First-principles data

## Al8P4Sb3As (space group R3m)
PET-MAD-S 1.6 (machine-learned potential) results
G_VRH: 35.55 GPa
Young's modulus (Voigt–Reuss–Hill average): 90.06 GPa
single-crystal elastic constant C11: 115.4 GPa
single-crystal elastic constant C12: 39.60 GPa
single-crystal elastic constant C13: 34.35 GPa
single-crystal elastic constant C33: 132.4 GPa

## Al2PAs (space group Pm)
DFT (PBE) results
G_VRH: 43.14 GPa
Young's modulus (Voigt–Reuss–Hill average): 108.5 GPa
Poisson's ratio (Voigt–Reuss–Hill average): 0.258
calculated Vickers hardness (empirical relation): 6.514 GPa

## NaGaSSe (space group P3m1)
MACE-MPA-0 (machine-learned potential) results
G_VRH: 19.32 GPa
Young's modulus (Voigt–Reuss–Hill average): 50.81 GPa
single-crystal elastic constant C11: 90.70 GPa
single-crystal elastic constant C12: 46.99 GPa
single-crystal elastic constant C13: 17.15 GPa
single-crystal elastic constant C33: 76.78 GPa

## MnFeNi2 (space group Pmmm)
MACE-MPA-0 (machine-learned potential) results
remark: doubtful: it relaxed to a cell whose proportions differ from the given one's by over 8%
G_VRH: 88.98 GPa
Young's modulus (Voigt–Reuss–Hill average): 223.6 GPa
Poisson's ratio (Voigt–Reuss–Hill average): 0.257
polycrystalline P-wave velocity: 5.763 km/s
speed of sound (shear waves, polycrystal): 3.297 km/s
Debye temperature Θ_D from the average sound velocity: 482.2 K

## MgZnCdHgSe4 (space group Pm)
DFT (PBE) results
G_VRH: 17.18 GPa
Young's modulus (Voigt–Reuss–Hill average): 45.89 GPa
maximum zone-centre vibrational frequency of the computational cell: 280.3 cm-1
MgCd2HgSe4–MgZn2HgSe4 mixing energy (Pmm2 endmembers as reference): 1.766 meV atom⁻¹
Poisson's ratio (Voigt–Reuss–Hill average): 0.336
polycrystalline P-wave velocity: 3.586 km/s

## HfSc3Ga2Al2 (space group C2/m)
MACE-MPA-0 (machine-learned potential) results
G_VRH: 53.28 GPa
Young's modulus (Voigt–Reuss–Hill average): 131.8 GPa
maximum zone-centre vibrational frequency of the computational cell: 295.7 cm-1
Poisson's ratio (Voigt–Reuss–Hill average): 0.236
polycrystalline P-wave velocity: 5.258 km/s
speed of sound (shear waves, polycrystal): 3.090 km/s

## zinc-blende SiGe (space group F-43m)
DFT-LDA results
G_VRH: 61.98 GPa
Young's modulus (Voigt–Reuss–Hill average): 149.9 GPa
single-crystal elastic constant C11: 148.1 GPa
single-crystal elastic constant C12: 54.75 GPa
single-crystal elastic constant C44: 74.95 GPa
Poisson's ratio (Voigt–Reuss–Hill average): 0.209

## Cd2Hg2SeTe3 (space group P3m1)
PET-OMat-S (machine-learned potential) results
G_VRH: 13.02 GPa
Young's modulus (Voigt–Reuss–Hill average): 34.76 GPa
single-crystal elastic constant C11: 53.78 GPa
single-crystal elastic constant C12: 29.11 GPa
single-crystal elastic constant C13: 22.18 GPa
single-crystal elastic constant C33: 60.97 GPa

## Te (tellurium) (space group C2)
DFT-LDA results
G_VRH: 23.48 GPa
Young's modulus (Voigt–Reuss–Hill average): 58.68 GPa
Poisson's ratio (Voigt–Reuss–Hill average): 0.249
experiment: Te (P3121): Young's modulus = 41 GPa; Te (hexagonal, P3121): Poisson's ratio = 0.33; Te (trigonal, P3121): shear modulus = 16 GPa

## Ca2TiSnO6 (space group R3)
MACE-MPA-0+D3(BJ) (machine-learned potential) results
G_VRH: 57.79 GPa
Young's modulus (Voigt–Reuss–Hill average): 151.7 GPa
maximum zone-centre vibrational frequency of the computational cell: 643.2 cm-1
CaTiO3–CaSnO3 mixing energy (R-3 endmembers as reference): 29.58 meV atom⁻¹
Poisson's ratio (Voigt–Reuss–Hill average): 0.313
polycrystalline P-wave velocity: 6.932 km/s

## Au2Cu2In3Sn (space group P3m1)
MACE-MPA-0 (machine-learned potential) results
G_VRH: 17.02 GPa
Young's modulus (Voigt–Reuss–Hill average): 47.06 GPa
maximum zone-centre vibrational frequency of the computational cell: 184.3 cm-1

## GePb3C3Sn (space group Cm)
PET-OMAD-S (machine-learned potential) results
G_VRH: 41.60 GPa
Young's modulus (Voigt–Reuss–Hill average): 106.2 GPa
maximum zone-centre vibrational frequency of the computational cell: 546.1 cm-1

## Hf5Zr (space group P-6m2)
PET-OMAD-S (machine-learned potential) results
G_VRH: 45.22 GPa
Young's modulus (Voigt–Reuss–Hill average): 118.1 GPa
maximum zone-centre vibrational frequency of the computational cell: 171.1 cm-1
enthalpy of mixing ΔH_mix with respect to pure P6/mmm zirconium and P6/mmm hafnium: -7.794 meV atom⁻¹

## Bi2SbAsSe3Te3 (space group Pm)
PET-OMAD-S+D3(BJ) (machine-learned potential) results
G_VRH: 22.65 GPa
Young's modulus (Voigt–Reuss–Hill average): 59.09 GPa
maximum zone-centre vibrational frequency of the computational cell: 179.9 cm-1
Bi2Sb2Se3Te3–Bi2As2Se3Te3 mixing energy (Pm endmembers as reference): -7.750 meV atom⁻¹

## SnSeS (space group Imma)
DFT (PBE) results
G_VRH: 21.76 GPa
Young's modulus (Voigt–Reuss–Hill average): 53.84 GPa
SnS2–SnSe2 mixing energy (Fd-3m endmembers as reference): 3.072 meV atom⁻¹
Poisson's ratio (Voigt–Reuss–Hill average): 0.237
polycrystalline P-wave velocity: 3.614 km/s
speed of sound (shear waves, polycrystal): 2.121 km/s

## epsilon-indium sulphide
DFT (PBEsol) results
G_VRH: 25.21 GPa
Young's modulus (Voigt–Reuss–Hill average): 68.46 GPa
single-crystal elastic constant C11: 126.6 GPa
single-crystal elastic constant C12: 73.09 GPa
single-crystal elastic constant C13: 53.81 GPa
single-crystal elastic constant C33: 112.0 GPa

## Sb2STe2 (space group P21/m)
PET-MAD-S 1.6 (machine-learned potential) results
G_VRH: 12.18 GPa
Young's modulus (Voigt–Reuss–Hill average): 30.47 GPa
maximum zone-centre vibrational frequency of the computational cell: 250.7 cm-1
Poisson's ratio (Voigt–Reuss–Hill average): 0.251
polycrystalline P-wave velocity: 2.579 km/s
speed of sound (shear waves, polycrystal): 1.488 km/s

## Hf2Si2SeS (space group P4mm)
PET-OMAD-S (machine-learned potential) results
G_VRH: 79.66 GPa
Young's modulus (Voigt–Reuss–Hill average): 197.8 GPa
single-crystal elastic constant C11: 232.5 GPa
single-crystal elastic constant C12: 94.27 GPa
single-crystal elastic constant C13: 83.45 GPa
single-crystal elastic constant C33: 175.3 GPa

## Ag4I3Br (space group Pm-3m)
GFN1-xTB (tight binding) results
G_VRH: 15.12 GPa
Young's modulus (Voigt–Reuss–Hill average): 41.77 GPa
maximum zone-centre vibrational frequency of the computational cell: 122.2 cm-1
AgBr–AgI mixing energy (Fm-3m endmembers as reference): -4.957 meV atom⁻¹
Poisson's ratio (Voigt–Reuss–Hill average): 0.382
polycrystalline P-wave velocity: 3.454 km/s

## GeBiSbSe4 (space group R3m)
DFT-LDA results
G_VRH: 31.04 GPa
Young's modulus (Voigt–Reuss–Hill average): 76.63 GPa
single-crystal elastic constant C11: 101.9 GPa
single-crystal elastic constant C12: 28.23 GPa
single-crystal elastic constant C13: 30.53 GPa

## K2NaAlP2 (space group Ibam)
DFT (PBE) results
G_VRH: 16.57 GPa
Young's modulus (Voigt–Reuss–Hill average): 40.58 GPa
Poisson's ratio (Voigt–Reuss–Hill average): 0.224
polycrystalline P-wave velocity: 4.778 km/s
speed of sound (shear waves, polycrystal): 2.849 km/s
Debye temperature Θ_D from the average sound velocity: 317.9 K

## Ni6CuAg2In3 (space group P-6m2)
PET-OMat-S (machine-learned potential) results
G_VRH: 35.48 GPa
Young's modulus (Voigt–Reuss–Hill average): 95.98 GPa
single-crystal elastic constant C11: 145.2 GPa
single-crystal elastic constant C12: 81.83 GPa
single-crystal elastic constant C13: 84.43 GPa
single-crystal elastic constant C33: 194.1 GPa

## In6P4SbAs (space group C2)
PET-MAD-S 1.6 (machine-learned potential) results
G_VRH: 27.28 GPa
Young's modulus (Voigt–Reuss–Hill average): 70.94 GPa
maximum zone-centre vibrational frequency of the computational cell: 313.8 cm-1
In3P2As–In3P2Sb mixing energy (C2221 endmembers as reference): 3.965 meV atom⁻¹

## Cs2NaAgF6 (space group I4/mmm)
PET-MAD-S 1.6 (machine-learned potential) results
G_VRH: 20.18 GPa
Young's modulus (Voigt–Reuss–Hill average): 50.88 GPa
maximum zone-centre vibrational frequency of the computational cell: 527.1 cm-1
Poisson's ratio (Voigt–Reuss–Hill average): 0.260
polycrystalline P-wave velocity: 3.607 km/s
speed of sound (shear waves, polycrystal): 2.053 km/s

## Hf2SiGeO8 (space group Cmmm)
DFT (PBEsol) results
G_VRH: 126.0 GPa
Young's modulus (Voigt–Reuss–Hill average): 322.4 GPa
maximum zone-centre vibrational frequency of the computational cell: 826.7 cm-1
Poisson's ratio (Voigt–Reuss–Hill average): 0.279
polycrystalline P-wave velocity: 7.298 km/s
speed of sound (shear waves, polycrystal): 4.041 km/s

## In2SbAs (space group P-4m2)
PET-OMat-S (machine-learned potential) results
G_VRH: 21.15 GPa
Young's modulus (Voigt–Reuss–Hill average): 54.64 GPa
InAs–InSb mixing energy (F-43m endmembers as reference): 16.17 meV atom⁻¹
Poisson's ratio (Voigt–Reuss–Hill average): 0.292
polycrystalline P-wave velocity: 3.665 km/s
speed of sound (shear waves, polycrystal): 1.987 km/s

## Sc3AlInN5 (space group Cm)
PET-MAD-S 1.6 (machine-learned potential) results
G_VRH: 139.7 GPa
Young's modulus (Voigt–Reuss–Hill average): 340.9 GPa
maximum zone-centre vibrational frequency of the computational cell: 678.5 cm-1

## Ga10Sb7PAs2 (space group Pm)
PET-MAD-S 1.6 (machine-learned potential) results
G_VRH: 33.02 GPa
Young's modulus (Voigt–Reuss–Hill average): 82.21 GPa
maximum zone-centre vibrational frequency of the computational cell: 327.6 cm-1
Ga5P4As–Ga5Sb4As mixing energy (R3m endmembers as reference): 19.64 meV atom⁻¹

## In3GaSb4 (space group P-43m)
DFT-LDA results
remark: doubtful
G_VRH: 15.89 GPa
Young's modulus (Voigt–Reuss–Hill average): 42.99 GPa
maximum zone-centre vibrational frequency of the computational cell: 192.5 cm-1
Poisson's ratio (Voigt–Reuss–Hill average): 0.353
calculated Vickers hardness (empirical relation): 2.400 GPa
polycrystalline P-wave velocity: 3.466 km/s

## Sb2SeSI2 (space group Pmc2_1)
PET-OMat-S+D3(BJ) (machine-learned potential) results
G_VRH: 11.63 GPa
Young's modulus (Voigt–Reuss–Hill average): 29.59 GPa
maximum zone-centre vibrational frequency of the computational cell: 293.6 cm-1
SbSeI–SbSI mixing energy (Pnma endmembers as reference): 4.480 meV atom⁻¹
Poisson's ratio (Voigt–Reuss–Hill average): 0.272

## InAu2Bi (space group P-6m2)
PET-OMAD-S (machine-learned potential) results
G_VRH: 17.50 GPa
Young's modulus (Voigt–Reuss–Hill average): 49.06 GPa
single-crystal elastic constant C11: 97.00 GPa
single-crystal elastic constant C12: 73.65 GPa
single-crystal elastic constant C13: 69.95 GPa
single-crystal elastic constant C33: 139.0 GPa

## Sc2TaNbO8 (space group P2)
SevenNet-0 (machine-learned potential) results
G_VRH: 60.69 GPa
Young's modulus (Voigt–Reuss–Hill average): 162.2 GPa
maximum zone-centre vibrational frequency of the computational cell: 781.6 cm-1
Poisson's ratio (Voigt–Reuss–Hill average): 0.336
polycrystalline P-wave velocity: 6.596 km/s
speed of sound (shear waves, polycrystal): 3.277 km/s